compound & space group & system & method & calculated bandgap energy [eV] \\
\hline
Sr2Ca2SiGe & Imma & -1.5% biaxial strain in the (001) plane & WC & 0.2 \\
Ti₂RuO₆ & P312 & - & BLYP & 0.0 \\